First-principles data

[MACE-MPA-0 (a learned potential that was trained on PBE), at its own relaxed structure and not DFT's] rock-salt AgBr: formation energy per atom = -0.33 eV/atom; vs experiment: formation enthalpy = -23.78 kcal/mol (298.15 K)
[HSEsol] Mg3Al2Si3O12 (space group Ia-3d): C33 = 310 GPa, C44 = 94.3 GPa, C66 = 94.3 GPa; vs experiment: C44 = 90 GPa (pyrope, garnet, single crystal, 298 K)
[revPBE+D3] double perovskite Cl₆Cs₂FeNa (remark: the highest polar mode's): TO(Γ) frequency = 231 cm^-1
[HSE06+D3] AuI (space group P4₂/ncm): calculated energy band gap = 2.28 eV